DFT results

Formula & Space group & Case & Functional & Result \\
\hline
MoAl$_{2}$Ba$_{3}$O$_{9}$ & P$\bar{3}$m1 & under an applied pressure of 2 GPa & DFT-r2SCAN & lowest zone-center optical phonon frequency (negative if imaginary) 101.8 cm^-1 \\
ScRhNiZn & F-43m & - & DFT-HSE06 & elastic stiffness constant C$_{44}$ 75.13 GPa; ν$_{H}$ 0.369 \\
Ge2SSe3 & P-1 & - & rev-vdW-DF2 & volume 23.0 A^3/atom \\
Lu4Te3SeS3 & C2 & - & DD-r2SCANH & calculated energy band gap 2.24 eV \\